Simulation summary

Crystal & System & Theory & Remark & C_Q(⁶⁷Zn) [MHz] \\
\hline
low-density amorphous InGaZnO4 (4.75 g/cm³) & Zn atom (bonded to 3 O; 3.86 Å from the defect) at an O vacancy (charge 0; the missing O was bonded to 1 In, 1 Ga and 1 Zn; nearest metals In at 1.5 Å, Zn at 1.7 Å, Ga at 2.7 Å, Zn at 2.9 Å and Zn at 3.5 Å) & HSE06 on r2SCAN geometries & such values missed their lab check; a learned potential made the glass; includes a lasting rearrangement of the glass & 58.6 \\